{"compound": "Fe2Pt3Ni3", "space_group": "No. 47", "method": "PET-OMat-S (machine-learned potential)", "bulk modulus [GPa]": 182}
{"compound": "BeMg2S2Se", "space_group": "No. 156", "method": "MACE-MPA-0 (machine-learned potential)", "bulk modulus [GPa]": 55}
{"compound": "NbRu3Al2", "space_group": "No. 164", "method": "PET-OMat-S (machine-learned potential)", "bulk modulus [GPa]": 215}
{"compound": "fcc platinum", "experimental value": "bulk modulus 279 GPa", "method": "DFT (PBE)", "bulk modulus [GPa]": 249}